Task: estimate the r2SCAN result for Mg8Ag6AlSn (space group I4/mmm).
Answer: average volume per atom 18.8 Å3/atom

Task: estimate the r2SCAN+rVV10 result for MnLa2CdO6 (space group No. 146) (ordered R3 structure with 57% unlike-atom pairs) (remark: doubtful: it includes the strain energy of another functional's geometry).
Answer: ΔEf -2.77 eV/atom